{"formula": "yttrium aluminum nitride (Y7AlN8)", "sg": "#8", "xc": "PBEsol", "ΔE_f [eV atom⁻¹]": -1.60}
{"formula": "Na-Pb compound NaPb", "sg": "#123", "xc": "r²SCAN", "electronic DOS in a window of about ±0.2 eV centered on the Fermi energy [states/eV per atom]": 0.432}
{"formula": "Ge2BiSbTe5", "sg": "Cm", "case": "-1.5% biaxial strain in the (001) plane", "xc": "vdW-DF-cx", "calculated band gap [eV]": 0.18}
{"formula": "Al3Ga3WO12", "sg": "R3", "case": "at 9 GPa", "xc": "PBEsol", "calculated direct band gap [eV]": 3.220}
{"formula": "Cu5NiSn2", "sg": "Pmm2", "case": "+1.6% uniaxial strain along [010], other dimensions held", "xc": "LDA", "electronic DOS in a window of about ±0.2 eV centered on the Fermi energy [states/eV per atom]": 0.359}
{"formula": "Cd2GaTaAs4", "sg": "Pmm2", "xc": "PET-OMat-S (machine-learned potential)", "Hill-averaged shear modulus G_H [GPa]": 13.81, "polycrystalline Young's modulus (Hill) [GPa]": 38.06, "polycrystalline Poisson's ratio ν (Hill average)": 0.378, "polycrystalline longitudinal sound velocity [km s⁻¹]": 3.432, "speed of sound (shear waves, polycrystal) [km s⁻¹]": 1.522, "Debye temperature from elastic constants [K]": 170.5}
{"formula": "Cu-In compound CuIn4", "sg": "#12", "case": "at 3 GPa", "xc": "PBEsol", "longest Cu bond length in the first coordination shell [angstrom]": 2.682, "dilatation ΔV/V [%]": -5.049}
{"formula": "Ge3Si", "sg": "#156", "xc": "GFN1-xTB (tight binding)", "remark": "without LO-TO splitting", "highest-frequency Γ mode without LO–TO splitting [cm-1]": 324}
{"formula": "TiTaSiGe", "sg": "#25", "xc": "PET-OMAD-S (machine-learned potential)", "ΔE_f [eV atom⁻¹]": -0.42}
{"formula": "B4N3As", "sg": "#187", "xc": "r²SCAN+D3(BJ)", "remark": "doubtful: the gap is so narrow that the bands may be inverted", "electron effective mass m* [m_0]": 0.04}
{"formula": "NbSiC2", "sg": "#156", "xc": "PBEsol", "electronic DOS in a window of about ±0.4 eV centered on the Fermi energy [states/eV per atom]": 0.362}
{"formula": "iron aluminum oxide (Fe3AlO6)", "sg": "#146", "case": "+0.8% uniaxial strain along [0001]", "xc": "PBE", "net spin moment [Bohr magnetons per atom]": 0.50}
{"formula": "gallium aluminum nitride (GaAlN2)", "sg": "#156", "xc": "HSE06@PBE", "calculated band gap [eV]": 4.40}
{"formula": "Ni-Cu-Al compound Ni2CuAl3", "sg": "#99", "xc": "MACE-MPA-0 (machine-learned potential)", "remark": "without LO-TO splitting", "highest-frequency Γ mode without LO–TO splitting [cm-1]": 377}
{"formula": "In3Al3N4P2", "sg": "#156", "case": "at 3 GPa", "xc": "PBE", "electronic DOS in a window of about ±0.4 eV centered on the Fermi energy [states/eV per atom]": 0.091}
{"formula": "Ir-Pd compound IrPd3", "sg": "#187", "case": "at 2 GPa", "xc": "LDA", "lattice parameter a [angstrom]": 2.703, "unit-cell parameter c [angstrom]": 17.75, "D_calc [g cm⁻³]": 15.13, "mean nearest-neighbor separation [angstrom]": 2.695, "smallest first-neighbour distance of palladium [angstrom]": 2.688, "longest Pd bond length in the first coordination shell [angstrom]": 2.731}